Calculated properties

DFT-r2SCAN run on Mg3Zn2Cd3S8 (Pm) (remark: doubtful: it includes the strain energy of another functional's geometry) finished: energy of mixing from Mg3Zn5S8 and Mg3Cd5S8 in the Pm structure = 6.733 meV/atom